* Ti$_3$ZrSe$_8$, nanosheet: r2SCAN a-axis length 7.257 Å, out-of-plane distance between the outermost atoms 3.080 Å
* BiSn$_2$Au$_6$ [C2/c, monoclinic]: r2SCAN a-axis length 11.59 Å, b-axis lattice constant 9.512 Å, unit-cell edge length c 7.751 Å
* PtCo$_4$Ir$_2$ [Imm2, orthorhombic]: PBEsol a-axis length 2.616 Å, b-axis lattice constant 3.560 Å, unit-cell edge length c 18.21 Å, calculated density 15.96 g cm⁻³, avg. NN distance r$_{NN}$ 2.531 Å, minimum nearest-neighbour distance 2.493 Å
* tricopper silicide [C2/m, monoclinic]: r2SCAN a-axis length 5.084 Å, b-axis lattice constant 5.089 Å, unit-cell edge length c 7.612 Å